Calculated properties

| Compound | Symmetry | Case | Method | Remark | Surface formation energy [J m-2] |
|---|---|---|---|---|---|
| Sc3SnO | P4/mbm | (100) surface, 6.2 Å film | optB86b-vdW | doubtful: it includes the strain energy of another functional's geometry | 1.47 |
| Sr3Ca5 | R-3m | (11-20) surface plane, d_slab = 8.0 Å | GGA-PBEsol | - | 0.51 |
| Al2CS | I-42d | (110) surface plane, d_slab = 5.3 Å | PET-OMat-S+D3(BJ) (machine-learned potential) | - | 1.79 |
| MgLa2MnO6 | R-3 | (11-20) surface plane, d_slab = 8.2 Å | SevenNet-l3i5 (machine-learned potential) | - | 0.95 |
| KSrBi | P63/mmc | (10-10) surface plane, d_slab = 5.1 Å | WC | - | 0.85 |
| Ni3Sn-type La3Al | - | (0001) surface plane, d_slab = 8.1 Å | TM | doubtful: it includes the strain energy of another functional's geometry | 1.03 |
| MgHg2SeTe2 | Cm | (010) surface plane, d_slab = 6.8 Å | HSE | - | 0.22 |
| Zr4NbC4 | I4/m | (001) surface, 4.7 Å film | r2SCAN+SOC | doubtful: it includes the strain energy of another functional's geometry | 1.76 |
| dysprosium vanadate | I41/a | (001) surface plane, d_slab = 8.3 Å | PET-OMat-S (machine-learned potential) | - | 0.64 |
| Ta5Mo2 | I4/mmm | (100) surface plane, d_slab = 6.4 Å | PET-OMAD-S (machine-learned potential) | - | 3.18 |
| ScZr2Co | Pnma | (100) surface plane, d_slab = 12.3 Å | GGA-PBEsol | - | 1.92 |
| GdAu2In | Fm-3m | (110) surface, 9.8 Å film | r²SCAN | doubtful: it includes the strain energy of another functional's geometry | 0.98 |
| CaGa4 | C2/m | (010) surface plane, d_slab = 6.1 Å | GGA-PBEsol | - | 0.92 |
| BaMg2S3 | Immm | (010) surface plane, d_slab = 12.9 Å | WC | doubtful: it includes the strain energy of another functional's geometry | 0.56 |
| PdAg3 | P63/mmc | (10-11) surface plane, d_slab = 10.1 Å | PET-MAD-S 1.6 (machine-learned potential) | - | 1.22 |
| AuAsO3 | C2/m | (100) surface plane, d_slab = 7.3 Å | HISS+SOC | doubtful: it includes the strain energy of another functional's geometry | 0.58 |